First-principles data

Compound & Space group & Theory & Formation energy per atom [eV per atom] \\
\hline
Zn₃InAlSe₆ & R3 & DFT (r2SCAN) & -0.8 \\